Calculated properties

o-hafnium(IV) oxide [Pca21, no. 29], substitutional In on the Hf site, net spin 1 μB at charge 0 and 0 μB at charge -1; r2SCAN + one-dimensional multiphonon theory with HSE06 coupling (remark: the same atoms are lower as another defect; from an extrapolated curve; such values missed their lab check badly, and real capture can be far faster); σp(T = 300 K) for direct multiphonon capture of a hole at a defect of charge -1: 3.1e-16 cm²
OH-terminated amorphous SiO2 (4.1 OH nm⁻²), reaction (O)2Zr(C5H5)(NMe2)* + H2O → (O)2Zr(C5H5)(OH)* + HNMe2 (co-reactant's ligand exchange; following O-H* + ZrCp(NMe2)3 → O-Zr(C5H5)(NMe2)2* + HNMe2 and then O-H* + O-Zr(C5H5)(NMe2)2* → (O)2Zr(C5H5)(NMe2)* + HNMe2; the grafted Zr is bonded to two O of the surface), 1.45 nm² cell; RPBE//r2SCAN+rVV10 (remark: not checked against measurements; one patch of a glass that a learned potential made; the reference surface relaxed to a lower form); E_ads before reaction (negative = bound): -0.34 eV; overall reaction energy ΔE (isolated reactants → isolated products): -0.66 eV; E_rxn at the preferred site among those considered (non-interacting reactants to non-interacting products): -0.63 eV; ΔE_rxn from separated reactants to products still adsorbed on the surface: -0.55 eV; energy change on desorption of the product molecule (adsorbed → gas): -0.11 eV